DFT results

With SevenNet-0 (machine-learned potential), we obtain for Ag₂HgPbSe₄ (Pmn2₁, no. 31) a lowest optical phonon at the zone centre (negative if imaginary) of 19.17 cm⁻¹.
With PBEsol, we obtain for CrNi₆Si (P4/mmm, no. 123) a density of states within about 0.2 eV of the Fermi level of 0.932 states/eV per atom, a spin polarisation near the Fermi level of 59.36 % and a largest spin moment on one atom of 1.755 μB.
Calculations on Ca2LaPt2PdGa3 (Amm2) with r2SCAN yield a volume of 20.5 Å³/atom.
With PET-OMat-S (machine-learned potential), we obtain for Al₃NiRh (P3m1, no. 156) a shear modulus (Hill average) of 64.20 GPa, a Young's modulus (Hill average) of 166.6 GPa, an elastic constant C11 of 215.5 GPa, an elastic constant C12 of 103.7 GPa, an elastic constant C13 of 84.99 GPa and an elastic constant C33 of 256.9 GPa.
Calculations on CuNb₂Sb₃ (P4̄m2, no. 115) with r2SCAN yield an elastic constant C33 of 238.7 GPa, an elastic constant C44 of 82.52 GPa, a Poisson's ratio (Hill average) of 0.242, a longitudinal speed of sound in a polycrystal of 5.236 km/s, a transverse speed of sound in a polycrystal of 3.055 km/s and an elastic Debye temperature of 372.7 K.
With PBEsol+DMFT, we obtain for BaPd₂Si (Pmmn, no. 59) a calculated band gap of 0.00 eV.
With HSE06, we obtain for Mn₃Fe₂Pt (P3m1, no. 156) (remark: not the ground state) a volume of 15.3 Å³/atom.
Calculations on Rb2AuTlF6 (Fm-3m) (on the lattice of Rb2AgTlF6) with r2SCAN yield a mean distance to the nearest neighbour of 2.410 Å.
Calculations on Fe6CoPt2Ni3 (P4mm) with PBEsol yield a formation energy of -0.05 eV/atom.
Calculations on Ir3CuAl4 (Pmmm) with PET-OMat-S (machine-learned potential) (remark: without LO-TO splitting) yield a highest zone-center phonon of 361 cm-1.
Calculations on CrPt₆Cu (P4/mmm, no. 123) (P4/mmm ordering, 33% unlike pairs) with LDA yield a magnetic moment of 0.22 μB/atom.
Calculations on PbMgS2 (P3m1) (at 2 GPa) with PBEsol yield an electron effective mass of 0.47 m_e.
Calculations on SiZrGe₂O₈ (P4̄2m, no. 111) with PBEsol yield a formation energy of -2.31 eV/atom.
Calculations on CdTiO3 (Pnma) with r2SCAN yield an onset of strong absorption (10 per μm) of 3.001 eV, a reflectance at 589 nm of 21.56 %, a refractive index at 589 nm of 2.734, an extinction coefficient at 589 nm of 0.000, a refractive index at 193 nm of 1.783 and an extinction coefficient at 193 nm of 1.176.
Calculations on TaRu2P2 (P-3m1) with SevenNet-l3i5 (machine-learned potential) yield a formation energy of -0.70 eV/atom.
With SevenNet-l3i5 (machine-learned potential), we obtain for Sr₄PbTe₅ (I4/mmm, no. 139) a formation energy of -1.49 eV/atom.
Calculations on MnIrZn4 (C2/m) (+0.5% uniaxial strain along [100]) with PBEsol yield a calculated band gap of 0.00 eV.
Calculations on Ga₂Al₂NP₃ (Cm, no. 8) with HSE06 yield a calculated band gap of 1.05 eV.
Calculations on nitronium nitrate (dinitrogen pentoxide) (at 1 GPa) with HSE06+D3 yield a lattice constant a of 5.403 Å, a lattice constant c of 6.360 Å, a density of 2.231 g/cm³, a mean distance to the nearest neighbour of 1.195 Å, a shortest distance from N to its first shell of neighbours of 1.122 Å and a longest distance from N to its first shell of neighbours of 1.249 Å. As measured, N2O5 (P63/mmc) at ambient pressure has a = 5.41, c = 6.57 Å (213 K). As measured, N2O5 (solid, P63/mmc) at ambient pressure has a density of 2000 kg/m³, or 2 g/cm³ (298 K).
With AM05, we obtain for ZrMoSn2S8 (C2/m) (+2.4% uniaxial strain along [100]) a density of states within about 0.4 eV of the Fermi level of 0.476 states/eV per atom.
Calculations on Ta5Sn2C3 (R-3m) with PBEsol yield a formation energy of -0.47 eV/atom.
With PET-OMAD-S (machine-learned potential), we obtain for Ga₃BP₄ (I4̄2m, no. 121) (Fmm2-ordered) an energy relative to the P-4m2 order of -52.10 meV/atom.
Calculations on Ca2RuBiO6 (C2/m) with r2SCAN yield a volume of 13.5 Å³/atom.
Calculations on CSe₂ (carbon diselenide) (Pbcn, no. 60) (at 6 GPa) with EV93 (remark: doubtful) yield an electron effective mass of 0.62 m_e.
Calculations on Ga₇P₂As₃Sb₂ (Cm, no. 8) with vdW-DF2 yield a calculated band gap of 0.00 eV.
Calculations on CoCu₂Al₄ (C2/m, no. 12) (+3% biaxial strain in (001), no Poisson relaxation) with HSE06 yield a calculated band gap of 0.00 eV.
With PBEsol, we obtain for Sr₃Fe₂PbO₉ (P3̄m1, no. 164) a volume of 12.3 Å³/atom.
Calculations on CaNa₂Se₂ (P3̄m1, no. 164) with PET-OMAD-S (machine-learned potential) yield a volume of 25.3 Å³/atom.
Calculations on C5FeO5 (C2/c) with r2SCAN0 yield a calculated band gap of 5.84 eV.
With PET-MAD-S 1.6 (machine-learned potential), we obtain for Sr₃Sn₂GeF₁₈ (R32, no. 155) a formation energy of -3.33 eV/atom.
With PET-OMat-S (machine-learned potential), we obtain for Cd₃HgS₃Se (Amm2, no. 38) a formation energy of -0.51 eV/atom.
Calculations on MnFe₃PtNi (Pm, no. 6) with PBEsol yield a volume of 11.6 Å³/atom.